Simulation summary

With rev-vdW-DF2, we obtain for YScN₂ (I4₁/amd) (remark: doubtful: it includes the strain energy of another functional's geometry) a formation energy of -2.0 eV/atom.